Formula & Space group & Case & Theory & Remark & ¹¹⁹Sn isotropic hyperfine parameter [MHz] & A_dip(¹¹⁹Sn) (A∥ = A_iso + 2A_dip) [MHz] \\
\hline
rutile SnO2 & P42/mnm & Cr on Sn's site, charge +1, spin 1/2, about D2h symmetry, nucleus: Sn with 6 O at 2.05 to 2.14 Å, 3.72 Å from the atom with the most spin, mean of 4 alike & DD-PBE0 on HSE06 geometries & the ground state is unsure; the isotropic part lacks core polarization & -59.5 & -3.08 \\